First-principles data

Task: estimate the DFT-r2SCAN result for the junction of (111)-oriented fcc aluminum with (001)-oriented B20-phase CoSi (stacking from bottom to top, 15:5 coincidence cell, strain ≤ 3%, close-packed rows rotated by 3° from one crystal to the next) (remark: this method missed its lab check; an idealized interface).
Answer: interfacial work of adhesion, CoSi overlayer on Al 2.10 J/m2